[DFT-HSE06] tetragonal NiIn₅ (space group No. 140) (remark: doubtful: it includes the strain energy of another functional's geometry): formation energy = -0.06 eV per atom
[DFT-PBEsol] ScAu6Bi (space group P4/mmm): formation energy = -0.25 eV per atom
[DFT-r2SCAN] monoclinic ordered Sn₀.₅Ge₀.₁₈₇₅Si₀.₃₁₂₅ (space group No. 6): lattice constant a = 8.587 Å, lattice constant b = 4.240 Å, lattice constant c = 12.82 Å, density = 4.936 g/cm³, mean distance to the nearest neighbour = 2.545 Å, β of the conventional cell = 109.4 °
[DFT-PBEsol] Pb2CrWO6 (space group Fm-3m), +0.8% uniaxial strain along [110]: density of states within about 0.2 eV of the Fermi level = 0.201 states/eV per atom, spin polarisation near the Fermi level = -93.52 %, largest spin moment on one atom = 2.303 μB, energy relative to the unstrained cell = 0.354 meV/atom, uniaxial stress, positive in tension = 1.386 GPa